DFT results

At the r2SCAN-L level, tetragonal C2GaSc4ZnZr2 [I4/mmm] shows an enthalpy of formation of -0.6 eV atom⁻¹.

At the HSE06 level, tetragonal NbPd2Zr3 [P4/mmm] shows an enthalpy of formation of -0.4 eV atom⁻¹.

According to MACE-MPA-0 (machine-learned potential), tetragonal NbRuTaV [P4mm] has an enthalpy of formation of -0.2 eV atom⁻¹.

According to PBEsol, trigonal CaNiO6Ru [P312] has an enthalpy of formation of -1.4 eV atom⁻¹.

According to vdW-DF3-opt2, orthorhombic Ag2GeS3 [Cmc21] has an enthalpy of formation of -0.3 eV atom⁻¹. In experiments on Ag2GeS3 (Cmc21), the formation enthalpy is -198 kJ/mol (298 K, EMF).

At the MS2 level, AlB2-type YB2 [P6/mmm] (remark: doubtful: it includes the strain energy of another functional's geometry) shows an enthalpy of formation of -0.6 eV atom⁻¹.

At the HSE06 level, hexagonal CrPb2 [P6222] (remark: not the ground state) shows an enthalpy of formation of 0.2 eV atom⁻¹.

At the TPSS level, tetragonal FH2Na3 [I4/mmm] (remark: doubtful: it includes the strain energy of another functional's geometry) shows an enthalpy of formation of -1.1 eV atom⁻¹.

At the LDA level, rhombohedral LiLuSTe [R-3m] shows an enthalpy of formation of -1.5 eV atom⁻¹.

According to HSE06, tetragonal Al3Cu4GaGe4 [I4mm] has an enthalpy of formation of 0.0 eV atom⁻¹.

At the RPA@r2SCAN level, tetragonal iron disilicide [P42/mnm] shows an enthalpy of formation of 0.0 eV atom⁻¹. As measured, FeSi2 (β-lebeauite, Cmce) has a formation enthalpy of -19.4 kcal/mol, or -0.28 eV/atom (298 K).

At the WC level, monoclinic S2SnSr [Pm] shows an enthalpy of formation of -1.5 eV atom⁻¹.